{"compound": "cubic scandium(III) fluoride", "method": "GW (G0W0 from LDA)", "theoretical electronic band gap [eV]": 11.17}
{"compound": "Ni8Zn5HgGe2", "space_group": "#65", "method": "DFT (PBEsol)", "theoretical electronic band gap [eV]": 0.00}